the gas-phase abstraction MoOCl3 + SiCl3 → MoOCl2 + SiCl4; CCSD(T)//ωB97X-D3(BJ) (remark: the same calculation in ωB97M-V missed its lab check on activation energies; its basis overbinds saddles with such heavy atoms, so the barrier is probably too low); enthalpic barrier at 298 K from infinitely separated reactants along the triplet reaction path -44.8 kJ/mol
initially bare GaN(10-10), after replacing 3.0 N per nm² by 3 F each, 0.99 nm² cell; HSE06//r2SCAN+rVV10; modification-induced vacuum level shift, measured against the potential deep inside the slab 3.51 eV
low-cristobalite SiO2(101) (single-silanol coverage: 4.9 nm⁻²), band of the symmetric C-H stretch of CH3 bonded to C (3 modes per cell) at the reacting site after the step O-HfCl3* + tBuOH → O-HfCl2(OtBu)* + HCl (earlier: HfCl4 binds at O-H and loses Cl as HCl), 1.6 nm² cell; PBEsol (remark: not checked against measurements; the product may have lower forms; rough, from few k-points); absolute IR intensity A per cell (E ∥ surface, both directions summed) 29 km/mol
hexagonal lanthanum sesquioxide, defect pair of a substitutional Y impurity at the La site and an O self-interstitial, charge +2, on the O site with 4 La at 2.37 to 2.45 Å, atom: O with 1 O at 1.47 Å, 1 Y at 2.33 Å and 3 La at 2.48 to 3.21 Å, part of the defect; r2SCAN ΔSCF (remark: such values missed their lab check); O 1s BE shift referenced to the mean over O sites in the pristine host 3.15 eV; initial-state term of ΔE_B(O 1s) (reference: mean over O sites in the perfect lattice) 2.70 eV; final-state contribution to the O 1s core-level shift relative to the average over O sites in the perfect crystal 0.45 eV
MgZn3Se4 (No. 215), substitutional W impurity at the Zn site, an ordered alloy; r2SCAN (remark: this charge state isn't settled); net atomic charge of W from Bader analysis, defect charge state +2 1.38 e; net atomic charge of W from Bader analysis, defect charge state +1 1.19 e; net atomic charge of W from Bader analysis, defect charge state 0 0.95 e; net atomic charge of W from Bader analysis, defect charge state -1 0.57 e
wurtzite aluminium nitride, defect pair of a substitutional B impurity at the Al site and a substitutional Ca impurity at the Al site, charge 0, spin 1/2, about Cs symmetry, nucleus: Al with 4 N at 1.88 to 1.90 Å, 4.59 Å from the atom with the most spin, mean of 2 alike; PBEsol on HSE06 geometries; ²⁷Al C_Q 0.99 MHz; Voronoi spin population of the atom 0.005 electrons
metal-insulator-metal stack of monoclinic (010) HfO2 with (001) TiN electrodes and an additional oxygen dose of 7.5 × 10¹⁴ atoms/cm², added C atom (bonded to 1 O at 1.36 Å, 1 N at 1.42 Å and 2 Ti at 2.08 to 2.17 Å; 1.0 Å outside the electrode's outer plane) at C on O's site (1.0 Å outside the electrode's outer plane) in a stack; LAK ΔSCF on r2SCAN geometries (remark: atoms' shifts narrowly missed their lab check; one small model of the interface; includes a wider rearrangement of the stack; atoms move off their sites; the oxide's binding energies are probably too high); C 1s core-electron binding energy (CEBE) from the Fermi level, with one-line calibration to experiment 284.78 eV
(0001)-oriented wurtzite-type Zn0.67Mg0.33O between Re(0001) electrodes at zero bias, 8 cation planes thick, ordered alloy with zigzag chains of the rarer cation, hcp Re strained to fit the film, single domain, at the interface that the polarization points away from; r2SCAN+rVV10 (remark: not checked against measurements; an interface reacted); film–electrode spacing, measured from the outermost cations to the first electrode plane 2.57 angstrom; interface-plane rumpling on the electrode side 0.14 angstrom; Bader charge per unit area of the electrode half nearer the interface 6.03 e/nm²; ⟨q_Bader⟩ of the film's outermost O atoms -1.24 e; maximum protrusion of film oxygen beyond the film's outermost cations 1.33 angstrom
amorphous multicomponent oxide with In, Ga and Zn cations in a mole ratio of 2:3:1, O atom (bonded to 2 Ga and 1 Zn; 3.87 Å from the defect) at an O vacancy with one H 4.2 Å away (charge -1; as H on metal; the missing O was bonded to 2 In and 2 Ga; the metals nearest to the vacant site are In at 1.6 Å, Zn at 1.8 Å, Ga at 1.9 Å, Ga at 3.1 Å and Ga at 3.6 Å); HSE06 on r2SCAN geometries (remark: such values missed their lab check; a learned potential made the glass; it may ionize in a larger cell; metals trap two of the electrons, and in HSE06 such forms are almost never as stable as charge +1); C_Q(¹⁷O) 6.39 MHz
titanium-doped GaAs (F-43m) with a dopant concentration of 6.9×10²⁰ atoms/cm³ (3.12% of the gallium replaced), periodic array of neutral dopants, at the undoped r2SCAN lattice, site symmetry -42m; r2SCAN (remark: another form is close in energy, and other methods may prefer it); average linear lattice strain if the cell were allowed to relax 0.142 %; solute lattice expansion coefficient (linear strain per solute number density) 2.07 Å3
InP (F-43m) with F on 3.12% of the P sites (6.1×10²⁰ cm⁻³), periodic array of neutral dopants, at the undoped r2SCAN+rVV10 lattice, site symmetry mm2, no spin-orbit coupling; HSE06 on r2SCAN geometries (remark: not checked against measurements; another form is close in energy, and other methods may prefer it); dopant-induced VB edge shift (host-core reference) -0.063 eV; spectral weight P_Km(k) of the valence band edge state 88 %; F share of the VB edge 0.3 %; CBM shift upon doping, with host-core alignment 0.168 eV; fraction of spectral weight preserved at the conduction band edge 82 %; fraction of the conduction band edge state on fluorine 0.1 %
thermal Ir ALD recipe on Ir(111) with Ir(HFAC)(CO)2 dosed first and H2O2 second, doses: 10 Pa for 2 s then 100 Pa for 10 s, with 5 s purges, hfac: hexafluoroacetylacetonate; a mean-field microkinetic model on r2SCAN+rVV10//rev-vdW-DF2 (worse than guessing on published processes) (remark: this model missed its lab check; the model has no sink for the precursor's carbon, so any that stays limits growth; no growth of Ir, with solid C favoured; that may be false, as this functional puts deposition too far uphill); net GPC (Ir, 100 °C) 0.00 atoms/nm²